| Compound | Space group | Theory | Mean electron effective mass [electron masses] |
|---|---|---|---|
| In3Ga2P2As3 | Cm | r²SCAN | 0.05 |